First-principles data

crystal  theory  remark  valence band discontinuity ΔE_v (positive if higher in the film) [eV]  conduction band discontinuity ΔE_c (positive if higher in the film) [eV]
P-4m2 AlInAs2(100) [zincblende (110)] on F-43m CdS(110)  r2SCAN+rVV10 with dielectric-dependent hybrid r2SCAN band edges  not checked against measurements  1.60  0.59
film of LaYO3(100) on Ba2ZnN2(001)  r2SCAN+rVV10 with HSE06 band edges  -  -2.65  2.52